Calculated properties

Crystal	Space group	Functional	Result	expt.
Ba2Cu3O4Cl2	I4/mmm, no. 139	vdW-DF3-opt2	theoretical energy band gap 0.00 eV	-
gadolinium orthoferrite (GdFeO3)	-	vdW-DF2, under hydrostatic pressure	compression modulus 105 GPa	bulk modulus = 182 GPa (GdFeO3-type perovskite, isothermal, from high-pressure compression)